Cu2SiS3(010) (space group No. 43) (d_slab = 5.5 Å) was studied in PBEsol, where its surface energy equals 0.4 J/m2.
MgFeNi2C (space group P4/mmm) was studied in HSE06 (remark: doubtful), where its volume equals 12 Å³/atom.
Ru-site Pd in CoRu2 (space group No. 164) (1 of 18 replaced) was studied in r2SCAN, where its density of states within about 0.4 eV of the Fermi level equals 1.122 states/eV per atom, its spin polarisation near the Fermi level equals -16.13 % and its largest spin moment on one atom equals 2.003 μB.
WTi2ZrN2(010) (space group No. 38) (d_slab = 6.9 Å) was studied in MS0, where its work function equals 3.6 eV.
Al2AgTi(100) (space group No. 119) (d_slab = 3.9 Å) was studied in HSE12 (remark: doubtful: it includes the strain energy of another functional's geometry), where its surface energy equals 1.7 J/m2.
Bi-site Ge in BiBa3O (space group No. 221) (1 of 8 replaced) was studied in PET-OMAD-S (machine-learned potential), where its substitution energy equals 1.1 eV.
A neutral vacancy on the Ge sublattice in ordered Si0.5Ge0.25Sn0.25 (space group No. 44) (32-site supercell) was studied in PBEsol, where its mean outward shift of the defect site's first shell of neighbours equals -0.144 Å and its largest shift of a host atom equals 0.317 Å.
Within SOGGA, IrRuLaP2 (space group No. 129) is found to have a density of states within about 0.2 eV of the Fermi level of 0.360 states/eV per atom.